DFT results

crystal  system  theory  remark  ⁹⁹Tc nuclear quadrupole coupling constant (NQCC), eQV_zz/h [MHz]
rock salt magnesium oxide  Tc(Mg) defect, charge +3, spin 1, about D4h symmetry, nucleus: Tc with 6 O at 1.93 to 2.01 Å, part of the defect and with the most spin  r²SCAN on HSE06 geometries  not checked against measurements  30.3